Computed values

| Crystal | Symmetry | Theory | Calculated band gap E$_g$ [eV] |
|---|---|---|---|
| tetragonal SiS2 | I-42d | HSE06 | 4.2 |
| monoclinic Ca$_4$TeSBr$_2$ | P2/m | HSE06 | 0.0 |